Compound & System & Method & Remark & Result \\
\hline
vacancy on the Ga site near the interface of Si3N4 on both polar surfaces of Al0.25Ga0.75N & 0.7 Å into the Al0.25Ga0.75N from interface 1, the metal face, (0001), of Al0.25Ga0.75N against Si3N4, at a site bonded to 4 N & hybrid DFT (HSE06) & one site in one model; includes a wider rearrangement of the stack; not converged with the cell's size; this method missed its lab check & transition level above valence band of amorphous Si3N4 (+3/+1) 0.17 eV; transition level below conduction band of amorphous Si3N4 (+3/+1) 4.27 eV \\
interstitial H near the interface of amorphous Al2O3 on amorphous Si3N4 & 1.1 Å into the amorphous Si3N4 from interface 2, bonded to 1 O at charge +1, bonded to 1 Al + 1 Si at charge -1 & TASK & one site in one model; a metastable level in HSE06; the same calculation in HSE06 missed its lab check & transition level above valence band of amorphous Si3N4 (0/-1) 0.62 eV \\
H_i close to the Si(111)–Si3N4 boundary & 2.4 Å into the Si from interface 2, bonded to 1 Si at charge +1, bonded to 1 Si at charge -1 & hybrid DFT (HSE06) & one site in one model; one charge is only metastable; this method missed its lab check & transition level above valence band of amorphous Si3N4 (+1/-1) 2.71 eV; transition level below conduction band of amorphous Si3N4 (+1/-1) 1.74 eV \\
dangling bond on a Si atom bonded to three N, with S added, near the interface of SiO2 on Si3N4 & 6.8 Å into the amorphous Si3N4 from interface 1 & DFT (r2SCAN) & one site in one model; a lower structure may be missing; the passivant also bonds to other atoms; the same calculation in HSE06 missed its lab check & transition level above valence band of amorphous Si3N4 (+1/-1) 1.58 eV; transition level above valence band of amorphous Si3N4 (-1/-3) 2.36 eV \\